Computed values

MACE-MPA-0 (machine-learned potential) run on Sc6CoNi3Zn2 (space group I4mm), -0.8% biaxial strain in the (001) plane (remark: without LO-TO splitting) finished: top optical phonon = 217 cm-1
r2SCAN run on SrLaAg2Ga2 (space group P-3m1), under uniaxial strain of +2.4% in the [11-20] direction, other dimensions fixed (remark: doubtful: the k-mesh, or the interpolation on it, may be too coarse; without LO-TO splitting) finished: top optical phonon = 152 cm-1
CHGNet 0.3.0 (machine-learned potential) run on PtS (space group P42/mmc), -1.5% uniaxial strain along [100], other dimensions held (remark: without LO-TO splitting) finished: top optical phonon = 256 cm-1
HSE12s run on LaLiSTe (space group R-3m), +0.75% biaxial strain parallel to (10-10) (remark: without LO-TO splitting) finished: top optical phonon = 311 cm-1